Simulation summary

1. Nb₅Te₄ (I4/m, No. 87): r²SCAN+SOC D(E) averaged from about 0.4 eV below to about 0.4 eV above EF 0.601 states/eV per atom
2. Au₂Ba(100) surface (I4₁/amd, No. 141), 8.9 Å slab: HSE12 calculated E_gap 0.00 eV
3. Al₃Zn₃Hf (R3̄m, No. 166): SevenNet-0 (machine-learned potential) heat of formation -0.13 eV/atom
4. AlRh₂Mg₂ (P4/mbm, No. 127): DFT-PBEsol heat of formation -0.57 eV/atom
5. PdPt₄MgSb (P4/mmm, No. 123), neutral platinum monovacancy (VPt), supercell of 28 atoms: MVS D(E) averaged from about 0.4 eV below to about 0.4 eV above EF 0.375 states/eV per atom
6. CdCu₂GeS₃Se(010) surface (Cm, No. 8), 7.8 Å slab: HSE03 electron affinity χ 4.12 eV
7. vanadium monoxide(100) surface (P4/nmm, No. 129), 9.8 Å slab: HISS (remark: doubtful: it includes the strain energy of another functional's geometry) surface energy per unit area -0.38 J/m^2
8. Pd₄Pt₅FeMg₄ (Cm, No. 8), middle impurity pair: DFT-HSE06 D(E) averaged from about 0.4 eV below to about 0.4 eV above EF 0.337 states/eV per atom, DOS spin polarization near EF -8.83 %, total spin moment per cell 7.851 μB, highest spin magnetic moment among all atomic sites 3.637 μB
9. ZnMgS₂ (Pna2₁, No. 33), neutral sulfur monovacancy (VS) (site 2 of 2), supercell of 32 atoms: DSH calculated maximum gap around the Fermi energy 3.708 eV, calculated ε(lowest unoccupied) − ε(highest occupied) 3.708 eV
10. A15 trimolybdenum silicide: SCAN (remark: doubtful: the average over energy may be far from the value at the Fermi level itself, and can even change the other way) D(E) averaged from about 0.4 eV below to about 0.4 eV above EF 0.461 states/eV per atom
11. Al₄As₃P (Pm3̄m, No. 221): SevenNet-0 (machine-learned potential) transverse sound velocity vt of the polycrystalline aggregate 3.076 km/s, Debye temperature derived from elastic moduli 389.7 K
12. CoFe₃Mn (Imm2, No. 44): DFT-r2SCAN (remark: doubtful: it includes the strain energy of another functional's geometry) heat of formation 0.35 eV/atom
13. ScIrGa (P-62m), (10-10) surface, 12.1 Å film: DFT-r2SCAN surface energy per unit area 1.73 J/m^2
14. Ni₂SeTe₂(100) surface (P1̄, No. 2), 10.9 Å slab: DFT-HSE06 (remark: doubtful: it includes the strain energy of another functional's geometry) surface energy per unit area 0.16 J/m^2
15. RuNbZrC(112̄0) surface (P6̄m2, No. 187), 6.2 Å slab: EV93 work function Φ 3.02 eV
16. SnTiSSe₃ (Cm, No. 8): HSE06+D3(BJ) calculated E_gap 0.00 eV